Calculated properties

According to r2SCAN ΔSCF on HSE06 geometries, a Si atom (bonded to 3 O at 1.62 to 1.66 Å and 1 Si at 2.53 Å; 1.3 Å from the defect's centre; 2.2 Å into the amorphous SiO2 from the interface) at an O vacancy (charge 0; 2.5 Å into the amorphous SiO2 from the interface) in a stack of atomistic model 2 of SiO₂ on the (001) surface of silicon (remark: atoms' shifts narrowly missed their lab check; one small model of the interface; the frozen core made Si's shifts 12% too large in test molecules) has a core-level Si 2p binding-energy shift (relative to the same atom without the defect) of -0.61 eV.
At the PBEsol ΔSCF on HSE06 geometries level, a Si atom (bonded to 2 O at 1.65 to 1.66 Å, 1 N at 1.78 Å and 1 Si at 2.43 Å; 1.5 Å from the defect's centre; 2.4 Å into the amorphous SiO2 from the interface at the Si face (0001) of 4H-SiC) at an O vacancy (charge 0; 2.0 Å into the amorphous SiO2 from the interface at the Si face (0001) of 4H-SiC) in a stack of nitrided 4H-SiC/SiO₂ stack with (0001) and (000-1) interfaces (remark: atoms' shifts narrowly missed their lab check; one small model of the interface; the frozen core made Si's shifts 12% too large in test molecules; includes this model's interface dipole) shows a core-level Si 2p binding-energy shift (relative to the mean line inside the 4H-SiC without the defect) of 1.28 eV, an initial-state part of the Si 2p shift (relative to the mean line inside the 4H-SiC without the defect) of 0.76 eV and a final-state (screening) part of the Si 2p shift (relative to the mean line inside the 4H-SiC without the defect) of 0.52 eV.
At the PBEsol ΔSCF on HSE06 geometries level, a Si atom (bonded to 1 H at 1.49 Å and 3 Si at 2.28 to 2.33 Å; bonded to the added H; 1.0 Å into the Si0.75Ge0.25 from the interface) at interstitial H (charge -1; at the interface) in a stack of Si₀.₇₅Ge₀.₂₅(110)/SiO₂ heterostructure with the Si₀.₇₅Ge₀.₂₅ epitaxially strained to Si (remark: atoms' shifts narrowly missed their lab check; one small model of the interface; the frozen core made Si's shifts 12% too large in test molecules) shows a core-level Si 2p binding-energy shift (relative to the mean line inside the Si0.75Ge0.25 without the defect) of -0.76 eV, an initial-state part of the Si 2p shift (relative to the mean line inside the Si0.75Ge0.25 without the defect) of -1.09 eV and a final-state (screening) part of the Si 2p shift (relative to the mean line inside the Si0.75Ge0.25 without the defect) of 0.33 eV.
At the HSE06 ΔSCF on r2SCAN geometries level, the B_C–F_C pair in 4H-SiC (4H polytype, charge 0, on the C site with 4 Si at 1.89 Å, atom: Si with 2 C at 1.88 Å and 1 B at 1.97 Å, 2.0 Å from the defect) (remark: such values missed their lab check; the frozen core may make Si's shifts 10 to 20% too large) shows a core-level Si 2p binding-energy shift (relative to the same site in the perfect crystal) of -1.07 eV and a core-level Si 2p binding-energy shift (relative to the mean over Si's sites in the perfect crystal) of -1.05 eV.